{"formula": "AlH(CH3)2(ads) → Al(CH3)2(ads) + H(ads) on RuAl(100) (Al termination, O precoverage 16.7 nm⁻²)", "case": "A = 1.07 nm²", "xc": "optB88-vdW//rev-vdW-DF2", "remark": "the same calculation in rev-vdW-DF2 missed its lab check on clean surfaces' barriers; the surface itself rearranges; the layer rearranges into a lower form than its reference; an adsorbed state may be short-lived; the layer has a lower arrangement that the search missed; only an estimate, as no saddle converged", "Ea,rev (from separately adsorbed products) [eV]": 1.78}
{"formula": "aqueous conversion of [Pb(CH2N5)(OH)(H2O)3] (square pyramidal, singlet, ligand bound by 1 ring N) to [Pb(CH2N5)(OH)(H2O)4] (pentagonal pyramidal, singlet, ligand bound by 1 ring N)", "case": "balanced by liquid water; ligand, in any protonation state: 5-aminotetrazolate", "xc": "ωB97M-V/SMD//B3LYP-D4 with 12 explicit outer waters and a learned potential's vibrations", "remark": "not checked against measurements; unsure by about 10 kJ/mol", "change in standard Gibbs free energy at 25 °C [kJ/mol]": 8.0}
{"formula": "monolayer of WS2", "case": "one impact of a neutral 25 eV H atom, incident along the normal, on a line that passes 0.49 Å from S at the top and 1.42 Å from W 1.6 Å below the top, slab at 0 K, depths below the host's highest atom, negative above it", "xc": "r2SCAN molecular dynamics", "remark": "the pseudopotentials make the closest collision's repulsion too low; one trajectory, not a mean", "projectile's kinetic energy 6.1 fs into the simulation [eV]": 22.85, "projectile's kinetic energy 7.4 fs into the simulation [eV]": 0.30, "projectile's kinetic energy 12.5 fs into the simulation [eV]": 16.03, "projectile's kinetic energy 19.3 fs into the simulation [eV]": 14.54, "projectile's kinetic energy 26.6 fs into the simulation [eV]": 14.21, "projectile's kinetic energy 32.6 fs into the simulation [eV]": 14.19}
{"formula": "C–SiCl3 bond scission in cyclo[CH(SiCl3)CHCHCHCH]* giving (Cp)* + SiCl3* on Sc/Si-terminated ScSi(010) (lattice axes c < a < b)", "xc": "rev-vdW-DF2", "remark": "this method missed its lab check; no saddle was found on the path", "barrier along the proposed path, relative to the adsorbed reactant [eV]": 0.00, "apparent barrier along the proposed path, referenced to the gas-phase reactant [eV]": -1.87}
{"formula": "bare Rh(111) surface", "case": "band of the Mo-O stretch of O bonded to Mo (one mode per cell) at the reacting site after the step MoO2Cl* → MoO2* + Cl* (earlier: MoO2Cl2 dissociates at its bond to Cl), simulation cell of 1.0 nm²", "xc": "rev-vdW-DF2", "remark": "such values missed their lab check in r2SCAN+rVV10; the product may have lower forms", "vibrational frequency in the harmonic approximation [cm⁻¹]": 944}
{"formula": "nitrogen substituting for oxygen near the interface of amorphous Al2O3 on amorphous InGaZnO4", "case": "a-Al2O3 side of interface 1, d = 2.7 Å", "xc": "HISS", "remark": "one site in one model; shallow levels aren't counted; includes a wider rearrangement of the stack; a more oxidized form may be more stable; its depth differs with its charge", "stable charge state q at EF = EV (amorphous InGaZnO4) [e]": 5, "q at EF = E_CBM of amorphous InGaZnO4 [e]": -1}
{"formula": "O-modified monolayer MoS2 (5.7 O/nm²)", "case": "recoil ejection of SO3 from the surface, kick along the outward normal to the group SO3 as a whole with ligands that it shared with its neighbours, which has 1 S-Mo, 1 S-O and 1 O-Mo bonds to the surface and whose S lies 1.18 Å below the highest atom, 1.40 nm² cell at 0 K", "xc": "r2SCAN molecular dynamics", "remark": "not checked against measurements; may be off, as the trajectory didn't conserve energy well; the threshold for a recoil of one of its atoms alone could be quite different", "minimum recoil energy for ejection [eV]": 3.70, "threshold recoil energy normalized to the frozen-atom removal energy": 0.66}
{"formula": "a-In–Ga–Zn–O with cation ratio In:Ga:Zn = 2:3:1", "case": "O atom (bonded to 3 In and 1 Zn at 2.03 to 2.34 Å), defect-free, melt-quenched sample 7", "xc": "DFT-r2SCAN", "remark": "such values missed their lab check; a learned potential made the glass", "¹⁷O quadrupole coupling constant (C_Q) [MHz]": 3.18, "electric field gradient asymmetry parameter": 0.39}
{"formula": "0.5 ML O(3-fold hollow)/Mo(110)-(2×1)", "case": "C atom (in C4H9O; bonded to O and 3 C) of reacted Hf(OtBu)4 (split into C12H27HfO3 (on O) and C4H9O (on Mo)), adsorbed at an areal density of 0.55/nm²", "xc": "PBEsol ΔSCF on r2SCAN+rVV10 geometries", "remark": "not checked against measurements; other products may be lower", "core-level C 1s binding-energy shift (relative to C bonded to O and 3 C in gaseous Hf(OtBu)4, after adding the adsorbate-free surface's work function) [eV]": -0.61}
{"formula": "interstitial Ti in amorphous Ru50Ti50", "case": "seeded in the largest open-volume sites and relaxed, site-averaged", "xc": "DFT-r2SCAN", "remark": "a learned potential made the glass", "net Bader charge on Ti at the saddle point of the lowest-barrier jump [e]": 1.07, "volume of the Bader basin of Ti at the easiest hop's saddle [Å^3]": 11.4, "magnetic moment of Ti at the saddle point of the lowest-barrier hop [μ_B]": 0.1, "minimum Ti–neighbour separation at the saddle point of the most facile hop [Å]": 2.42}
{"formula": "single Se atom on suspended graphene containing a double vacancy", "xc": "RPBE-D3(0) on r2SCAN+rVV10 geometries", "remark": "barely checked against measurements", "Eb (most stable site, vs. free atom, positive when bound) [eV]": 3.72}
{"formula": "m-HfO2", "case": "complex of Ca at the Hf position and Cu in an interstitial position (Ca_{Hf}–Cu_{i}), charge state +1", "xc": "DFT-r2SCAN", "remark": "such values missed their lab check, which had only other elements", "initial-state Hf 4f BE shift vs. pristine bulk (one atom, 3.1 Å from defect center) [eV]": 0.37, "initial-state Hf 4f BE shift vs. pristine bulk (one atom, 3.4 Å from defect center) [eV]": 0.41, "initial-state Hf 4f BE shift vs. pristine bulk (one atom, 3.9 Å from defect center) [eV]": 0.45}
{"formula": "antipolar orthorhombic (Pbca) ZrO2 with Nd on 6.25% of the cation sites and compensating vacancies on 1.56% of the O sites", "case": "clamped to the polar phase's (001) plane at -2% biaxial strain, in its own lowest orientation, one quasi-random Zr30Nd2O63 cell", "xc": "r2SCAN+rVV10", "Q_Bader(Nd), mean [e]": 2.20, "Q_Bader(Zr), mean [e]": 2.68, "Q_Bader(O), mean [e]": -1.35}
{"formula": "wurtzite AlN", "case": "Mg at the Al position (Mg_{Al}), net spin moment: 1 μB for charge 0, 0 μB for charge -1", "xc": "HISS", "remark": "this method missed its lab check", "(0/1−) acceptor level above the valence band [eV]": 1.07, "(0/1−) acceptor level below the conduction band [eV]": 5.55, "observed": "AlN (P63mc): defect level above the valence band = 630 meV (for Mg, acceptor, activation energy); AlN (wurtzite, P63mc): defect level above the valence band = 0.51 eV (for Mg, acceptor)"}
{"formula": "reaction Hf(CH3O)(MeCp)2(CH3)* → Hf(CH3O)(MeCp)2* + CH3* on Hf/N-terminated HfN(100)", "xc": "rev-vdW-DF2", "remark": "this method puts whole depositions too far uphill", "reaction energy at infinite separation of the adsorbed species [eV]": -0.16}
{"formula": "single Co adatom on one layer of pseudomorphic Zn on Cu(100)", "xc": "transition-state theory on RPBE with r2SCAN+rVV10's prefactor", "remark": "not checked against measurements; a lower site may have been missed; the adatom is metastable, as it's lower once it enters or rearranges the surface; the adatom is partly embedded, or the surface buckles under it; the added element's arrangement is assumed", "rate constant k_hop(25 °C) per path, easiest direction [s⁻¹]": 150000, "rate constant k_hop(100 °C) per path, easiest direction [s⁻¹]": 4.5e+06, "rate constant k_hop(250 °C) per path, easiest direction [s⁻¹]": 2.2e+08, "rate constant k_hop(400 °C) per path, easiest direction [s⁻¹]": 1.9e+09}